{"formula": "hexagonal Cu₆ZnGa", "sg": "P6̄m2, no. 187", "case": "Si-for-Ga substitution, 1 in 6", "xc": "BEEF-vdW", "remark": "doubtful: it includes the strain energy of another functional's geometry", "substitution energy [eV]": 0.22}
{"formula": "tetragonal Cr₁₅Sb", "sg": "I4₁/amd, no. 141", "case": "far pair", "xc": "r2SCAN+rVV10", "density of states within about 0.4 eV of the Fermi level [states/eV per atom]": 0.848}
{"formula": "monoclinic Pt₃Ni₅GeSi₃", "sg": "Pm, no. 6", "case": "neutral antisite Ge on the Si sublattice (next to 6 Ni and 3 Pt), 24-atom cell", "xc": "r2SCAN+rVV10", "density of states within about 0.4 eV of the Fermi level [states/eV per atom]": 0.226}
{"formula": "ilmenite-type ZnTiO3", "sg": "R-3", "xc": "SevenNet-l3i5 (machine-learned potential)", "volume [Å³ per atom]": 10.7}
{"formula": "wurtzite magnesium monosulfide (112̄0)", "case": "6.0 Å film", "xc": "GW (G0W0@r2SCAN)", "computed smallest direct gap [eV]": 5.857}
{"formula": "orthorhombic BaAg₂GeSe₂S₂", "sg": "Fmm2, no. 42", "xc": "DFT-r2SCAN", "mean distance from Se to its nearest neighbour [Å]": 2.360}
{"formula": "monoclinic La₆Ru₂Zn", "sg": "C2/m, no. 12", "case": "Ga-for-Zn substitution, 1 in 4", "xc": "WC", "remark": "doubtful: it includes the strain energy of another functional's geometry", "substitution energy [eV]": -0.69}
{"formula": "orthorhombic Ta₃W₂N₅", "sg": "Amm2, no. 38", "case": "neutral Ta vacancy (site 3 of 3), 50-atom cell, from the pure elements", "xc": "PET-MAD-S 1.6 (machine-learned potential)", "formation energy [eV]": 0.43}
{"formula": "triclinic BeSe₈", "sg": "P1, no. 1", "case": "middle pair", "xc": "DFT (LDA)", "remark": "doubtful: it includes the strain energy of another functional's geometry", "interaction energy of the pair (negative for attraction) [eV]": -0.707}
{"formula": "monoclinic Hf₃VS₄Se₄", "sg": "Pm, no. 6", "xc": "r2SCAN+D3(BJ)", "lattice constant a [Å]": 5.923, "lattice constant b [Å]": 3.609, "lattice constant c [Å]": 12.55, "density [g/cm³]": 6.378, "mean distance to the nearest neighbour [Å]": 2.524, "β of the conventional cell [°]": 90.00}
{"formula": "hexagonal YH₂Cl", "sg": "P6/mmm, no. 191", "xc": "SCAN", "electron effective mass [electron masses]": 0.64}
{"formula": "orthorhombic Sn₅Ge₉", "sg": "Imm2, no. 44", "case": "Al-for-Sn substitution (site 3 of 5), 1 in 10", "xc": "DFT-PBEsol", "density of states within about 0.4 eV of the Fermi level [states/eV per atom]": 0.158}
{"formula": "tetragonal Ta₃Ru₂Al (110)", "sg": "P4/mmm, no. 123", "case": "6.3 Å film", "xc": "HSE12s+SOC", "remark": "doubtful: it includes the strain energy of another functional's geometry", "surface energy [J/m²]": 2.43}
{"formula": "ordered In₀.₇₅Ga₀.₂₅Te₀.₁₂₅Se₀.₈₇₅", "case": "2D sheet", "xc": "DFT-HSE06", "remark": "doubtful", "electron affinity [eV]": 4.00}
{"formula": "monoclinic TiSn₄Se₁₀", "sg": "C2/m, no. 12", "case": "2D sheet, 1 layer", "xc": "r2SCAN+D3(BJ)", "electron affinity [eV]": 5.70}
{"formula": "RhPtNi2", "sg": "P4mm", "xc": "PBEsol+SOC", "density of states within about 0.2 eV of the Fermi level [states/eV per atom]": 1.802, "largest spin moment on one atom [μB]": 0.482, "largest orbital moment on one atom, in size [μB]": 0.042}
{"formula": "monoclinic ordered In₂Te₀.₂₅Se₀.₂₅S₀.₅", "sg": "Cm, no. 8", "xc": "MS-B86bl", "remark": "doubtful: it includes the strain energy of another functional's geometry", "energy of mixing from In4TeS and In4SeS in the C2/m structure [meV/atom]": 2.287}
{"formula": "monoclinic In₅Se (010)", "sg": "Cm, no. 8", "case": "5.8 Å film", "xc": "DFT-PBEsol", "surface energy [J/m²]": 0.41}
{"formula": "HgZn2Te3", "sg": "Imm2", "case": "(010) surface, 6.6 Å film", "xc": "DFT-PBEsol", "electron affinity [eV]": 3.76}
{"formula": "La₂Rh₂Bi", "case": "(100)-oriented film, about 8 Å thick (on the ordered crystal's own axes)", "xc": "MS1", "work function [eV]": 2.78}
{"formula": "NbRh5Si", "sg": "P4/mmm", "case": "neutral Si-on-Rh antisite (11-fold site), 28-atom cell, from the pure elements", "xc": "PET-OMat-S (machine-learned potential)", "formation energy [eV]": -0.47}
{"formula": "monoclinic AgCd₂InS₄", "sg": "Cm, no. 8", "case": "Zn-for-Cd substitution (site 2 of 2), 1 in 8", "xc": "DSH", "computed widest gap near the Fermi level [eV]": 1.739, "computed gap between filled and empty levels [eV]": 1.739}
{"formula": "BaSrPtSi", "case": "(11-20) film, about 11 Å thick (on the ordered crystal's own axes)", "xc": "DFT-HSE06", "work function [eV]": 2.63}
{"formula": "monoclinic ordered BeGeP₀.₅Sb₀.₅As", "sg": "C2, no. 5", "xc": "DFT (LDA)", "formation energy [eV per atom]": -0.13}
{"formula": "monoclinic KNaZnO₂ (001)", "sg": "C2/c, no. 15", "case": "8.9 Å film", "xc": "DFT-PBEsol", "ionization energy [eV]": 3.69}
{"formula": "ilmenite lithium metaniobate", "case": "Zn-for-Nb substitution, 25% Zn", "xc": "DFT-PBEsol", "net spin moment of the cell [μB]": 3, "largest spin moment on one atom [μB]": 0.707}
{"formula": "D022 niobium trialuminide", "case": "Be-for-Al substitution (site 1 of 2), 6.67% Be", "xc": "DFT-HSE06", "density of states within about 0.4 eV of the Fermi level [states/eV per atom]": 0.194}
{"formula": "tetragonal Ba₄P₂S", "sg": "I4₁/amd, no. 141", "case": "neutral interstitial P, 28-atom cell", "xc": "r2SCAN+D3(BJ)", "computed widest gap near the Fermi level [eV]": 0.917, "computed gap between filled and empty levels [eV]": 0.000}
{"formula": "rhombohedral Na₃LuCl₆", "sg": "R3̄, no. 148", "case": "neutral interstitial Cl, 30-atom cell, from the pure elements", "xc": "SevenNet-l3i5 (machine-learned potential)", "remark": "doubtful: the cells may differ in a second way, such as a distortion that only some of them made, so their differences needn't come from the stated change", "formation energy [eV]": 0.02}
{"formula": "Z-phase TaCrN", "sg": "P4/nmm", "case": "(100) surface, 6.0 Å film", "xc": "TM", "computed band gap [eV]": 0.00}
{"formula": "orthorhombic Zr₂Co₂Al (010)", "sg": "Immm, no. 71", "case": "15.6 Å film", "xc": "OFR2", "work function [eV]": 4.15}
{"formula": "Ta4MoC4", "sg": "I4/m", "case": "(100) surface, 10.4 Å film", "xc": "DFT-HSE06", "computed band gap [eV]": 0.00}